First-principles data

r2SCAN run on europium copper arsenide EuCuAs (P4/nmm, No. 129) (remark: doubtful: it includes the strain energy of another functional's geometry) finished: total energy with respect to the I41md structure = 82.81 meV/atom
SevenNet-0+D3(BJ) (machine-learned potential) run on hafnium platinum oxide HfPtO4 (Cmmm, No. 65), relaxed from P2/m finished: total energy with respect to the I41md structure = 9.71 meV/atom